HSE06 predicts that Ga_Si near the a-SiO2/a-InGaZnO4 interface (model 2) (layer: amorphous SiO2, distance from interface 1: 2.8 Å, bonded atoms: 4 O) (remark: one site in one model) has a total spin magnetic moment (q = 0) of 1 Bohr magnetons, a closest-neighbor bond length of the Ga atom, to O, charge state 0 of 1.769 Å, an IAO charge of the Ga atom, charge state 0 of 1.23 e and a peak single-atom spin from Hirshfeld population analysis, on O, in the 0 charge state of 0.61 Bohr magnetons.
r2SCAN with a full core hole gives an O atom (neighbours In at 2.05 Å (which has 6 O), In at 2.08 Å (6 O), In at 2.15 Å (6 O), Zn at 2.49 Å (5 O)) in non-crystalline In–Ga–Zn oxide with [In]:[Ga]:[Zn] = 1:1:2 (quenched structure 5, no defects, broadening of 1 eV, energy axis shifted so the ZnO peak matches experiment) (remark: not checked against measurements; a learned potential made the glass) an O K-edge XAS peak cross-section (1st of 2 peaks) of 0.96 Mb and an O K-edge XAS peak cross-section (peak 2 of 2) of 0.98 Mb.
DD-PBE0 on HSE06 geometries gives Y at the Al position next to a native O interstitial in α-Al2O3 (charge -1, spin 1/2, about C1 symmetry, nucleus: Al with 7 O at 1.85 to 2.13 Å, 2.0 Å from the atom with the most spin) (remark: this charge is never the stable one) a ²⁷Al C_Q of 3.05 MHz and an integrated spin magnetization in the atom's Voronoi volume of -0.008 electrons.
rev-vdW-DF2 gives CHCHO* → HCO* + CH* on Rh(100) (remark: this method missed its lab check) a transition-state energy relative to the adsorbed reactant of 1.14 eV.
r2SCAN+rVV10 gives the etch step (*O)SiF3 + NF3(g) → *ONF2 + SiF4(g) (NF3 breaking the last Si-O back bond; once the site has reacted with 2 HF) on amorphous SiO2 slab carrying 4.1 F atoms per nm² of surface (four-coordinate Si site, Si-F = 1.56/1.57/1.57 Å and Si-O = 1.60 Å in the initial state, 1.60 Å bond dissociates, 1.45 nm² periodic cell) (remark: not checked against measurements; one patch of a glass that a learned potential made; one site of one small amorphous model; the surface is metastable, as it has a lower form) an E_ads of the reactant (negative if bound) of -0.23 eV and an overall reaction energy (isolated reactants to isolated products) of -0.32 eV.
r2SCAN-D4//ωB97X-D3(BJ) predicts that the product complex (PC) for RhCl(CO)2 + HBr → RhBr(CO)2 + HCl (protolysis, gas phase) (multiplicity = 1) (remark: not checked against measurements) has an enthalpy minus the summed enthalpies of the isolated reactants, all at 298 K of -95.0 kJ mol⁻¹.
HSE06 gives B at the Mg position next to Sc at the Mg position in rock-salt MgO (energetically preferred configuration in each charge state) (remark: the supercell may bias an open shell's anisotropy; not checked against measurements) a biaxial strain coefficient of the defect formation energy ((001) plane, tensile positive), lowest value over all orientations, charge state +1, Fermi energy at the valence-band edge of -89 meV/%, an upper bound over defect orientations of the formation energy change per unit tensile biaxial strain in the (001) plane, charge +1, Fermi level at VBM of -69 meV/%, a strain derivative of the defect formation energy for uniaxial stress along [110] (tensile strain positive), charge state +1, E_F at the VBM, minimum over defect orientations of -74 meV/% and a maximum strain derivative of the defect formation energy over orientations, uniaxial tension along [110], charge state +1, Fermi level at the VBM of -10 meV/%.
ωB97M-V/SMD//B3LYP-D4 gives NH3-assisted hydrolysis of the Si–N bond in the SiCN cluster model Si(CH2SiH3)(OH)2-NHSiH3 in aqueous solution (3 extra explicit H2O, [etchant] = 1 M, associative pathway) (remark: this method missed its lab check) a ΔE_el(separated reactants → product complex) of -79.9 kJ mol⁻¹.